Computed values

* Ta₅N₆ [P6₃/mcm, No. 193], Bi substituting for Ta, lowest-energy inequivalent site: r²SCAN (remark: not checked against measurements; the ideal crystal is unstable in this method) solution energy of Bi relative to bulk Bi and bulk Ta 6.86 eV